Calculated properties

The (110) face of tetragonal AgAlO2 (silver aluminate) [I-42d] (t_film = 7.0 Å) was studied in HISS, where its IP equals 7.2 eV.
Within r2SCAN, a (010)-oriented film of CaInBr3 (thickness ≈ 14 Å, Tl substituted for the outermost In) is found to have an IP of 5.5 eV.
a (11-20)-oriented rhombohedral LiLuTe2 surface [R-3m] (t_film = 6.3 Å) was studied in HISS+SOC, where its IP equals 4.9 eV.
Within r²SCAN+D3(BJ)-ATM, the (100) surface of Ag2GeSSe2 [Cmc21] (6.1 Å film) is found to have an IP of 5.7 eV.